Calculated properties

ordered Ga0.5Al0.5Sb (space group P-4m2, no. 115), Mo interstitial defect, an ordered alloy / HSE06 (remark: a lower state may be missing; this method missed its lab check) / lowest stable charge 0.00 e
gas-phase abstraction Rh(EtCp)(cod) + CH3 → Rh(cyclo[C(CH2CH2)CHCHCHCH])(cod) + CH4, cod: 1,5-cyclooctadiene / PW6B95-D3(BJ)//ωB97X-D3(BJ) (remark: the same calculation in ωB97M-V missed its lab check on activation energies) / activation enthalpy at 298 K (from separated reactants, doublet path) 43.8 kJ/mol